Calculated properties

* wurtzite AlN with 16.7% Mg and 16.7% Zr on the cation sublattice, (0001)-oriented film at +3% biaxial strain, single Al32Mg8Zr8N48 special quasirandom structure: r2SCAN+rVV10 (remark: this method missed its lab check) electronic dielectric constant in the basal plane 4.99, electronic dielectric constant along [0001] 5.24
* clean monoclinic HfO2(001), ordered monolayer of the amine C12H27N (R-NH2 → RNH2*, R = dodecyl): optB88-vdW on rev-vdW-DF2 geometries (remark: this kind of calculation missed its lab check; at one density or more, includes a rearrangement of the surface) surface density that minimises the energy per molecule, of the two values 2.53 and 3.79 2.53 molecules/nm²
* O vacancy close to the SiO2/GaN interface for the two polar orientations of GaN, 3.0 Å into the amorphous SiO2 from interface 1, the Ga face, (0001), of GaN against SiO2, total charge 0, reaction: Si-Si + H2 → Si-H + H-Si: HSE06 + transition-state theory with a kT/h prefactor (remark: one path at one site in one model; may include a change elsewhere in the stack; not checked against measurements) log10 of the ZPE-corrected forward rate constant in s⁻¹ at 125 °C -21.0, log10 of the ZPE-corrected forward rate constant in s⁻¹ at 400 °C -6.9, decadic logarithm of the ZPVE-corrected rate constant of the reverse reaction in s⁻¹ at 125 °C -20.4, decadic logarithm of the ZPVE-corrected rate constant of the reverse reaction in s⁻¹ at 400 °C -6.5
* hydroxylated α-cristobalite SiO2(101) (4.9 OH/nm², single silanols), etch step (*O)SnF3 + HF(g) + H2O(g) → *OH + H2O(g) + SnF4(g) (HF breaking the last Sn-O back bond, with H2O as the proton's relay; once the site has reacted with 2 HF; Sn in place of the reacting Si atom; the site also has a dative bond to *OH), lateral cell size: 1.63 nm²: r2SCAN+rVV10 (remark: this method missed its lab check on barriers; a barrierless path may exist; a higher saddle may lie on the way; the saddle covers only a later part of the step) transition-state energy relative to the separated reactants -0.72 eV
* α-Al2O3 (surface orientation (0001), no adsorbates), ordered monolayer of the phosphonic acid C4H11O3P (R-PO(OH)2 → RPO3H* + H*, R = butyl, H* on a surface anion), areal density 3.41 nm⁻², 2-molecule supercell: r2SCAN+rVV10 on rev-vdW-DF2 geometries (remark: not checked against measurements; protons moved, so the layer isn't quite the equation's product; includes a rearrangement of the surface) average reaction energy per adsorbate (uncoated surface and gas as reference, negative = favourable) -4.07 eV
* gaseous MnOF2⁺, triplet, cation of: difluorooxomanganese: ωB97X-D3(BJ) Mn–O distance 1.539 Å, distance between the central Mn atom and a coordinating F atom 1.652 Å, angle between two Mn–F bonds 120 degrees, F–Mn–O angle 120 degrees
* am-InGaZnO4 with a surface OH concentration of 6.9 per nm², N atom (in a molecule with no bond to the surface; bonded to H and 2 Si; accepting an H bond from O, donating an H bond to O) of intact adsorbed SiMe3(NHSiMe3), at a coverage of 0.86/nm²: r2SCAN+rVV10 (remark: one small patch, and a learned potential made the glass; the surface is metastable, as it has a lower form) internuclear distance of the nitrogen-hydrogen bond 1.03 Å, minimum bond distance r_min(N–Si) 1.75 Å, largest bond length d(N–Si) 1.76 Å, H-bond distance as acceptor, measured to the H on the donor O 1.76 Å, length of the hydrogen bond donated to oxygen, measured between H and the acceptor 1.98 Å, z coordinate relative to the highest non-hydrogen atom of the slab without adsorbate 0.9 Å
* CH3N* → CH2N* + H* on Ru(10-11): optB88-vdW//rev-vdW-DF2 (remark: the same calculation in rev-vdW-DF2 missed its lab check) reaction barrier measured from the adsorbed reactant 0.79 eV
* interstitial H near the interface of amorphous HfO2 on amorphous SiO2, 0.8 Å into the amorphous SiO2 from interface 1, bonded to 1 O at charge +1, bonded to 1 Hf at charge -1: r²SCAN (remark: one site in one model; a metastable level in HSE06; includes a wider rearrangement of the stack; the H stays a proton, with its electrons on the stack's own atoms; not converged with the cell's size; the same calculation in HSE06 missed its lab check) (0/-1) charge transition level above the VBM of amorphous HfO2 1.58 eV
* bare NiSi (010) substrate (Pnma axes, b < a, c), surface Si atom (bonded to 4 Ni and Si, and to S of the adsorbate; level with the adsorbate-free surface's top heavy atom) beside reacted MeSH (split into CH3S (on Si) and H (on Si)), at a coverage of 0.89/nm²: r2SCAN on r2SCAN+rVV10 geometries (remark: the thin slab distorts; the surface is metastable, as it has a lower form; other products may be lower) ground-state Bader charge of Si 0.72 e, Bader charge of Si with the core hole (hole charge included) -0.16 e
* hydroxylated wurtzite ZnO(0001) with 5.6 bridging OH/nm², reaction O-H* + HfCl4 → O-HfCl3* + HCl (first ligand exchange), 1.08 nm² simulation cell: r2SCAN+rVV10 (remark: a more strongly bound state lies off this path; the polar slab has an unscreened field) ZPE contribution to the adsorption energy of the precursor state before reaction 0.06 eV
* copper dialuminide (CuAl2) in I4/mcm, free-standing 1.13 nm thick (110) film, 11-atomic-layer slab, Al-terminated on both sides, unrelaxed spacing of 0.77 Å to the subsurface Cu layer: PBEsol on rescaled r2SCAN geometries N(E_F) 0.347 states/(eV atom)